DFT-r2SCAN predicts that Hf replacing Si (HfSi) in zinc-blende Ge0.5Si0.5 has a d_min(Hf–Ge), q = +1 of 2.59 Å, an off-center displacement of Hf (charge state +1) of 1.99 Å, a d_min(Hf–Ge), q = 0 of 2.52 Å and an off-center displacement of Hf (charge state 0) of 0.92 Å.
r2SCAN+rVV10 predicts that the reaction Hf* + 4 F* + 2 SiBr4(g) → Hf vacancy + HfF2Br2(g) + 2 SiFBr3(g) at a top Hf atom (originally bonded to already come out onto the surface, 6.3 Å from its site, and has 6 F) on HfO2(-111) (monoclinic, fluorinated surface, 18.3 F/nm²) (with surface reconstruction, 1.31 nm² surface cell) (remark: this method missed its lab check on which materials etch; the surface has many rebuilt forms, and lower ones may exist; the surface is metastable, as it has a lower form) has an overall reaction energy per atom removed of 2.12 eV.